Simulation summary

crystal, symmetry, case, method, remark, result
Si2H6 on clean Rh(111), -, "coverage 1.01 per nm², reacted: split into Si2H2 (on Rh) and 4 × H (on Rh), 4 Si-H bonds opened", rev-vdW-DF2, the same calculation in r2SCAN+rVV10 missed its lab check, "ΔE_ads, reactive, from the gas phase (exothermic < 0) -5.91 eV"
baddeleyite-type hafnium oxide, -, "Sn at the Hf position, net spin 1 μB at charge -1 and 0 μB at charge -2", HISS, one charge is never the lowest (negative U); such values missed their lab check, "Eem^vert (e⁻ capture, initial q = -1) 0.30 eV; E_abs for electron photoemission to the conduction band from q = -2 (vertical) 2.83 eV"
bare Cu(111) slab, -, "reaction [C6H4N3]* + HfCp(NMe2)3 → NMe2* + [C6H4N3]Hf(C5H5)(NMe2)2* (HfCp(NMe2)3 = (cyclopentadienyl)tris(dimethylamido)hafnium) at a full inhibitor layer of benzotriazole (bound by benzotriazole → C6H4N3* + ½ H2; 4.7 per nm²), less one molecule per cell,, 1.48 nm² cell", r²SCAN+rVV10, "not checked against measurements; a surface atom is drawn up, over an unknown barrier", energy of the adsorbed products relative to the separated reactants 0.14 eV
the reaction CH4* → CH3* + H* on Mo/N-terminated β-Mo2N(001), -, -, harmonic transition-state theory on rev-vdW-DF2, this method missed its lab check on barriers, "200 °C forward rate constant, log10(k/s⁻¹) 4.6; 300 °C forward rate constant, log10(k/s⁻¹) 5.7; 400 °C forward rate constant, log10(k/s⁻¹) 6.6; log10 kb (s⁻¹ per site, unit coverages) at 300 °C 5.5; common logarithm of the reaction probability per molecule striking the surface from the gas at 300 °C -6.0"
bare Mo(110) slab, -, "reaction InMe3 → InMe2* + Me* (InMe3 = trimethylindium) at a full inhibitor layer of aniline (bound by aniline → C6H6N* + ½ H2; 2.6 per nm²), 1.54 nm² cell", rev-vdW-DF2//r²SCAN+rVV10, not checked against measurements, energy of the adsorbed products relative to the separated reactants 1.23 eV
gaseous CF2Br2, -, name: dibromodifluoromethane, ωB97X-D3(BJ), -, center-to-ligand C-F separation 1.333 Å; center-to-ligand C-Br separation 1.923 Å; angle Br-C-Br 111 deg; angle Br-C-F 109 deg; angle F-C-F 108 deg
cobalt monosilicide, "P2_13, no. 198", "free-standing 1.75 nm thick (100) film, 32 atomic layers, both faces Co/Si-terminated and cut 1.32 Å above the next Co/Si layer", r2SCAN, "this method missed its lab check on elements' work functions; magnetic here, unlike the bulk, perhaps spuriously", work function Φ 4.80 eV
amorphous In-Ga-Zn oxide (In:Ga:Zn = 2:1:1), -, "Zn atom (bonded to 5 O; 3.23 Å from the defect) at interstitial H (charge -1; as a hydroxyl; nearest metals Ga at 2.4 Å, Ga at 2.7 Å, In at 2.7 Å, Ga at 2.8 Å and Ga at 3.1 Å)", r2SCAN, "such values missed their lab check; a learned potential made the glass; the structure isn't a minimum in HSE06; it may ionize in a larger cell; metals trap two of the electrons, and in HSE06 such forms are almost never as stable as charge +1", ⁶⁷Zn quadrupole coupling constant (C_Q) 17.3 MHz; asymmetry parameter η of the electric field gradient tensor 0.46
an isolated pair of neutral Fe and W atoms, -, "lowest electronic state found, the interaction energy over the bare nuclei's repulsion", scalar-relativistic r²SCAN, not checked against measurements, ratio of the interatomic potential to the unscreened nuclear Coulomb repulsion at 0.3 Å 0.114; ratio of the interatomic potential to the unscreened nuclear Coulomb repulsion at 0.35 Å 0.0881; ratio of the interatomic potential to the unscreened nuclear Coulomb repulsion at 0.4 Å 0.0680; ratio of the interatomic potential to the unscreened nuclear Coulomb repulsion at 0.45 Å 0.0532; ratio of the interatomic potential to the unscreened nuclear Coulomb repulsion at 0.5 Å 0.0422; ratio of the interatomic potential to the unscreened nuclear Coulomb repulsion at 0.6 Å 0.0272
amorphous-phase SiO2, -, one CO molecule, transition-state theory on PBE0-D3(BJ) on r²SCAN+rVV10 geometries, not checked against measurements; a learned potential made the glass; uncertain by an order of magnitude or more; a real film may be far more permeable, "dilute-gas permeability at 25 °C (log10 of the value in mol/(m s Pa), median of 5 cells) -29.7; dilute-gas permeability at 200 °C (log10 of the value in mol/(m s Pa), median of 5 cells) -24.4; dilute-gas permeability at 400 °C (log10 of the value in mol/(m s Pa), median of 5 cells) -21.7; dilute-gas permeability at 900 °C (log10 of the value in mol/(m s Pa), median of 5 cells) -18.8"
the reaction SiH4* + Cl* → SiH3* + HCl* on Si-terminated C54-TiSi2(111) precovered with 10.3 Cl per nm², -, 1.36 nm² cell, harmonic transition-state theory on RPBE//rev-vdW-DF2, "the surface itself rearranges; the layer rearranges into a lower form than its reference; the layer has a lower arrangement that the search missed; the layer rearranges into a higher form than its reference, and a lower one may exist; may include a further rebuilding of the surface; a lower path may have been missed; only an estimate, as no saddle converged", "log10(kf/s⁻¹) at 200 °C, per site at unit coverages -17.5; log10(kf/s⁻¹) at 300 °C, per site at unit coverages -12.7; log10(kf/s⁻¹) at 400 °C, per site at unit coverages -9.3"
polar orthorhombic HfO2 doped with 6.25% La (cation-site basis) with both compensating (1.56%) and uncompensated (1.56%) vacancies on the O sites, -, "stress-free, one quasi-random Hf30La2O62 cell, single domain, axis 1 the long one and 3 along the polarization as counted from fluorite", HSE06, not checked against measurements, C44 93 GPa; C55 77 GPa; C66 114 GPa
"Ir(111) surface reaction cyclo[CH2CH2CH2CHCH2CH2CHCH]* → 1,5-cyclooctadiene* + H*", -, "cod: 1,5-cyclooctadiene", harmonic transition-state theory on rev-vdW-DF2, this method missed its lab check on barriers, "200 °C forward rate constant, log10(k/s⁻¹) 5.4; 300 °C forward rate constant, log10(k/s⁻¹) 6.8; 400 °C forward rate constant, log10(k/s⁻¹) 7.9; log10 kb (s⁻¹ per site, unit coverages) at 300 °C 5.3"
β-Si3N4(0001) with 6.0 NH2 and 6.0 NH per nm², -, "Hf atom (bonded to 4 O, and to N of the surface) of intact adsorbed Hf(OMe)4, coverage 0.67 per nm²", HSE06 ΔSCF on r²SCAN+rVV10 geometries, not checked against measurements; less sure for a transition metal in a compound, core-level Hf 4f7/2 binding-energy shift (relative to Hf bonded to 4 O in gaseous Hf(OMe)4) -1.37 eV
clean TiN(100) surface, -, "reaction [C4H9O3P]H* + Hf(NMe2)4 → [C4H9O3P]Hf(NMe2)3* + HNMe2 (Hf(NMe2)4 = tetrakis(dimethylamido)hafnium) at a full inhibitor layer of butylphosphonic acid (bound by BuPO3H2 → PC4H10O3* + ½ H2; 5.6 per nm²), less one molecule per cell,, 1.78 nm² cell", rev-vdW-DF2//r²SCAN+rVV10, not checked against measurements; an unconfirmed saddle, transition-state energy referenced to the reactants at infinite separation 1.49 eV; activation energy Ea referenced to the adsorbed state 2.00 eV
"m-ZrO2 (001) slab in vacuum (P21/c, 6 cation layers)", -, with 2 NH3 taken up on each face per 27 Å² cell, r²SCAN+rVV10, not checked against measurements; the lowest empty level may be a vacuum state; sensitive to the arrangement of H; the k-mesh can miss a band edge, average electron affinity (EA) of the top and bottom surfaces 0.58 eV; computed band-gap energy (counting any surface states) 3.88 eV
uptake of one C6H6O2 molecule by [Ti(OH)4(H2O)2](aq) to produce [Ti(C6H4O2)(OH)2(H2O)2](aq) with loss of 2 H2O, -, "ligand, in any protonation state: catecholate", ωB97M-V/C-PCM//B3LYP-D4 with no outer waters, "not checked against measurements, and ωB97M-V/SMD's mean absolute error on binding constants is 8.1 log units", base-10 logarithm of the equilibrium constant at 25 °C 5.9
amorphous InGaZnO4 cooled from the melt at 270 K/ps, -, "Ga atom (with a share of the trapped electrons; neighbours O at 1.84, 1.96 and 1.99 Å; nearest metal Ga at 2.46 Å; 3.64 Å from the defect) at interstitial H (charge -1; as a hydroxyl; nearest metals Zn at 2.6 Å, In at 2.6 Å, In at 2.7 Å, Ga at 3.0 Å and In at 3.4 Å)", r2SCAN, "not checked against measurements; a learned potential made the glass; metals trap two of the electrons, and in HSE06 such forms are almost never as stable as charge +1; without the cell's charged background, about 0.2 eV higher per unit of positive charge; with the core hole its sign may differ", "Ga 1s binding energy shift in the initial-state approximation, relative to the Ga mean in the pristine film 0.45 eV; initial-state Ga 1s core-level shift (CLS) from the same atom's binding energy in the pristine structure 0.31 eV"
a-In–Ga–Zn–O with cation ratio In:Ga:Zn = 10:1:1, -, "O atom (bonded to 2 In and 1 Ga at 1.83 to 2.15 Å), defect-free, quenched sample 2", r2SCAN, such values missed their lab check; a learned potential made the glass, ¹⁷O quadrupole coupling constant (C_Q) 5.51 MHz; asymmetry parameter η of the electric field gradient tensor 0.67
rutile titanium dioxide, -, "Mo at the Ti position, with the pure elements as reservoirs", r²SCAN with HSE06 band edges, not checked against measurements, defect formation energy at mid-gap 2.69 eV; favored charge state for the Fermi level at the gap center 2 e
a-In–Ga–Zn–O with cation ratio In:Ga:Zn = 2:3:1, -, "In atom (bonded to 6 O; 3.67 Å from the defect) at interstitial H (charge -1; as a hydroxyl; nearest metals Ga at 2.5 Å, In at 2.5 Å, Ga at 2.6 Å, Ga at 3.0 Å and Ga at 3.0 Å)", HSE06 on r²SCAN geometries, "such values missed their lab check, which had only other elements; a learned potential made the glass; it may ionize in a larger cell; metals trap two of the electrons, and in HSE06 such forms are almost never as stable as charge +1", ¹¹⁵In quadrupole coupling C_Q (eQV_zz/h) 325 MHz
dissociation of adsorbed CH3CH2OH into adsorbed CH3CH2O and H on Co(0001), -, -, r²SCAN+rVV10//rev-vdW-DF2, the same calculation in rev-vdW-DF2 missed its lab check, "forward barrier Ea,fwd, referenced to the adsorbed reactant 0.58 eV; apparent activation energy relative to the gas-phase reactant -0.21 eV"
Langmuir–Hinshelwood reaction between HfI2* and H* giving HfI* and HI* on Si-terminated HfSi(210) (axis convention b < c < a), -, -, RPBE//rev-vdW-DF2, "the saddle is only one stage's, and another may be higher; DFT didn't follow the whole path", Ea relative to separately adsorbed reactants 2.66 eV
a-In–Ga–Zn–O with cation ratio In:Ga:Zn = 4:2:3, -, "O atom (bonded to 4 In; 2.74 Å from the defect) at an O vacancy holding one H (charge +1; as H on metal; the missing O was bonded to 3 In and 1 Zn; nearest metals In at 1.9 Å, Zn at 2.0 Å, In at 2.5 Å, In at 3.1 Å and Zn at 3.5 Å)", r2SCAN, "not checked against measurements; a learned potential made the glass; without the cell's charged background, about 0.2 eV higher per unit of positive charge; with the core hole its sign may differ", "O 1s binding energy shift in the initial-state approximation, relative to the O mean in the pristine film 0.03 eV; initial-state O 1s core-level shift (CLS) from the same atom's binding energy in the pristine structure -0.09 eV"